DFT results

Ru(0001) with 1 ML of H in fcc sites, C atom (in a molecule with no bond to the surface; bonded to 3 C) of intact adsorbed benzaldehyde, surface coverage 0.99 nm⁻²; PBEsol ΔSCF on r²SCAN+rVV10 geometries (remark: its lab check passed, but had no case like this; a charge-transfer final state, so the main line may lie higher); core-level C 1s binding energy (from the Fermi level, calibrated to one measured line) 284.31 eV
pristine (110) facet of rutile-type TiO$_2$, C atom (in C3H9Si; bonded to 3 H and Si; C-Si 1.86 Å; one of 2 alike) of reacted SiMe3Cl (split into C3H9Si (on O) and Cl (on Ti)), surface coverage 0.87 nm⁻²; PBEsol ΔSCF on r²SCAN+rVV10 geometries (remark: its lab check passed, but had no case like this; other products may be lower); core-level C 1s binding energy (from the vacuum level of the adsorbate-free surface, calibrated to one measured line) 289.17 eV
bare Pd(111), C atom (bonded to H and 2 C, and to 2 Pd of the surface) of intact adsorbed Ru(EtCp)2, coverage 0.95 per nm²; RPBE ΔSCF on r²SCAN+rVV10 geometries (remark: its lab check passed, but had no case like this; partly dissociated, with a bond stretched by over 18%); core-level C 1s binding energy (from the Fermi level, calibrated to one measured line) 284.13 eV
α-cristobalite SiO$_2$ (101) with silanol number α$_{OH}$ = 4.9 nm⁻² (single silanols), C atom (in a molecule with no bond to the surface; bonded to H, 2 C and Ir; C-C 1.43 to 1.52 Å, C-Ir 2.12 Å; one of 4 alike) of intact adsorbed (1,5-cyclooctadiene)(ethylcyclopentadienyl)iridium, surface coverage 0.61 nm⁻²; r²SCAN ΔSCF on r²SCAN+rVV10 geometries (remark: its lab check passed, but had no case like this); core-level C 1s binding energy (from the vacuum level of the adsorbate-free surface, calibrated to one measured line) 289.47 eV
Mo(110) (clean surface), C atom (bonded to 3 H and Pt, and to Mo of the surface; one of 2 alike) of intact adsorbed Pt(MeCp)Me3, surface coverage 0.89 nm⁻²; RPBE ΔSCF on r²SCAN+rVV10 geometries (remark: its lab check passed, but had no case like this; partly dissociated, with a bond stretched by over 18%); core-level C 1s binding energy (from the Fermi level, calibrated to one measured line) 284.04 eV
hydroxylated α-Al2O3(0001), with 5.1 terminal OH and 5.1 bridging OH per nm², C atom (in C3H9Si; bonded to 3 H and Si; one of 3 alike) of reacted SiMe3Cl (split into C3H9Si (on O) and Cl (on Al)), coverage 0.73 per nm²; r²SCAN ΔSCF on r²SCAN+rVV10 geometries (remark: its lab check passed, but had no case like this; other products may be lower); core-level C 1s binding energy (from the vacuum level of the adsorbate-free surface, calibrated to one measured line) 290.45 eV
0.25 ML O(fcc)/Ir(111)-(2×2), C atom (bonded to H and C, and to 2 Ir of the surface) of intact adsorbed C2H2, surface coverage 0.98 nm⁻²; r²SCAN ΔSCF on r²SCAN+rVV10 geometries (remark: a bond of the surface opens); core-level C 1s binding energy (from the Fermi level, calibrated to one measured line) 283.36 eV
F-terminated Si(100)-(2×1) (one F per dimer atom), C atom (bonded to 3 H and N; C-N 1.47 Å; one of 2 alike) of intact adsorbed Zr(NMe2)4, surface coverage 0.85 nm⁻²; PBEsol ΔSCF on r²SCAN+rVV10 geometries (remark: its lab check passed, but had no case like this; at best metastable, as a reacted form is lower); core-level C 1s binding energy (from the vacuum level of the adsorbate-free surface, calibrated to one measured line) 291.40 eV